1. RuPbO<sub>3</sub> (No. 140): WC density of states within about 0.2 eV of the Fermi energy 0.641 states/eV per atom, spin polarization P close to the Fermi level -33.87 %, largest local magnetic moment (spin contribution) 0.829 Bohr magnetons
2. Al<sub>8</sub>P<sub>2</sub>As<sub>3</sub>Sb<sub>3</sub> (No. 156), +2.4% uniaxial strain parallel to [0001]: r2SCAN energy difference ΔE with respect to the unstrained lattice 5.930 meV atom⁻¹, tension-positive uniaxial stress 3.209 GPa
3. hafnium silicate (HfSiO<sub>4</sub>) (No. 115): vdW-DF-C09 calculated E<sub>g</sub> 2.26 eV; vs observed: HfSiO4 (amorphous): band gap = 6.0 eV
4. K4CdP2 (R-3m): PBEsol (remark: doubtful) directional harmonic mean hole mass ⟨1/m<sub>h</sub>*⟩⁻¹ 2.240 m_e
5. VAlCu<sub>4</sub>O<sub>6</sub> (No. 22): PBE magnetic moment per atom 0.01 μB per atom
6. double perovskite cesium silver indium bromide: SevenNet-0 (machine-learned potential) atomic volume 35.4 Å³ per atom
7. PZT 50/50 (Pb<sub>2</sub>ZrTiO<sub>6</sub>) (No. 38), -1% uniaxial strain parallel to [100]: PBE0 calculated minimum direct energy gap 4.017 eV
8. In<sub>3</sub>AsSb<sub>2</sub> (No. 156): SevenNet-0 (machine-learned potential) atomic volume 34.2 Å³ per atom